DFT results

Crystal  Symmetry  System  Theory  Remark  Specific surface energy [J/m^2]
K2TiF6(10-10)  P-3m1, No. 164  -  r2SCAN+U+rVV10  -  0.34
Ba3Y2O6  I4/mmm  (101) surface  DFT-r2SCAN  -  0.66
K2SiN2  Ibam  (100) surface  DFT-r2SCAN  -  0.36
double perovskite Sr2MgUO6(11-1)  -  -  DFT-r2SCAN  -  1.12
Ag2Ga2Te3Se(110)  C2, No. 5  -  DFT-r2SCAN  -  0.30
Sc2Se3(021)  Pnma, No. 62  -  r2SCAN+rVV10  perhaps lowered by a distortion  0.73
double perovskite La2MgTiO6(100)  -  -  r2SCAN+rVV10  -  1.54
Nb6MoRu(10-10)  R-3m, No. 166  -  r2SCAN+rVV10  -  3.05
RbHg2In4  I4/mmm  (312) surface  r2SCAN+rVV10  -  0.41
ZnSnSb2  I-42d  (103) surface  r2SCAN+rVV10  -  0.72
KSn4Te5  C2/m  (001) surface  r2SCAN+rVV10  -  0.34
PrGaTe2(111)  Cmcm, No. 63  -  r2SCAN+rVV10  -  0.61